{"compound": "Sn2SiSSe5", "space_group": "P3m1", "method": "LAK", "average electron effective mass [m_0]": 0.51}
{"compound": "BaSrCa2Zn4Si4", "space_group": "C2/m", "method": "r²SCAN", "E_f [eV per atom]": -0.50}